{"formula": "Rh8Ni", "sg": "I4/mmm", "case": "(001) surface, 7.5 Å film", "xc": "DFT-r2SCAN", "avg. NN distance r_NN [Å]": 2.584, "height difference between the highest and lowest nuclei in the film [Å]": 5.586, "min. internuclear distance [Å]": 2.535}
{"formula": "gallium trifluoride (GaF₃)", "case": "(101̄0) thin film, thickness ~7 Å, Br replacing the outermost F atoms", "xc": "DFT-PBEsol", "avg. NN distance r_NN [Å]": 1.870, "thickness excluding van der Waals radii [Å]": 9.330, "separation between a replacement atom and the closest atom in the rest of the thin film [Å]": 2.214}
{"formula": "WTiSiGe₃ (100)", "sg": "C2", "case": "slab thickness = 10.5 Å", "xc": "DFT-r2SCAN", "avg. NN distance r_NN [Å]": 2.537, "height difference between the highest and lowest nuclei in the film [Å]": 9.404, "min. internuclear distance [Å]": 2.503}
{"formula": "ordered Cs₀.₅Rb₀.₅BiS₂ (100)", "sg": "C2", "case": "slab thickness = 19.6 Å", "xc": "DFT-r2SCAN", "avg. NN distance r_NN [Å]": 2.747, "height difference between the highest and lowest nuclei in the film [Å]": 18.39, "min. internuclear distance [Å]": 2.533}
{"formula": "HfNb₂Mo₈ (001)", "sg": "C2/m", "case": "slab thickness = 20.6 Å", "xc": "DFT-r2SCAN", "avg. NN distance r_NN [Å]": 2.685, "height difference between the highest and lowest nuclei in the film [Å]": 19.68, "min. internuclear distance [Å]": 2.481}
{"formula": "MnFe₂Ni₂ (0001)", "sg": "R3̄m", "case": "slab thickness = 12.0 Å", "xc": "DFT-r2SCAN", "avg. NN distance r_NN [Å]": 2.379, "height difference between the highest and lowest nuclei in the film [Å]": 10.80, "min. internuclear distance [Å]": 2.254}
{"formula": "YMn₂GeSi (100)", "sg": "I4mm", "case": "slab thickness = 5.8 Å", "xc": "DFT-PBEsol", "avg. NN distance r_NN [Å]": 2.451, "height difference between the highest and lowest nuclei in the film [Å]": 4.058, "min. internuclear distance [Å]": 2.269}
{"formula": "D019 Fe₃Ge (101̄0)", "case": "slab thickness = 13.1 Å", "xc": "DFT-PBEsol", "avg. NN distance r_NN [Å]": 2.447, "height difference between the highest and lowest nuclei in the film [Å]": 11.69, "min. internuclear distance [Å]": 2.361}
{"formula": "La₂PbI₂", "sg": "R3̄m", "case": "isolated sheet, layer count 1", "xc": "HSE06+D3", "avg. NN distance r_NN [Å]": 3.266, "thickness excluding van der Waals radii [Å]": 7.509, "a-axis length [Å]": 4.647}
{"formula": "ordered Mg₀.₅Zn₀.₅SiO₃ (001)", "sg": "C2/c", "case": "slab thickness = 9.9 Å", "xc": "DFT-HSE06", "avg. NN distance r_NN [Å]": 1.677, "height difference between the highest and lowest nuclei in the film [Å]": 8.723, "min. internuclear distance [Å]": 1.547}
{"formula": "Ba₂Pd₆CuP (112̄0)", "sg": "R3̄m", "case": "slab thickness = 6.8 Å", "xc": "DFT-r2SCAN", "avg. NN distance r_NN [Å]": 2.501, "height difference between the highest and lowest nuclei in the film [Å]": 5.471, "min. internuclear distance [Å]": 2.301}
{"formula": "NaO₂Cl (100)", "sg": "C2/c", "case": "slab thickness = 14.5 Å", "xc": "DFT-HSE06", "avg. NN distance r_NN [Å]": 1.762, "height difference between the highest and lowest nuclei in the film [Å]": 13.12, "min. internuclear distance [Å]": 1.549}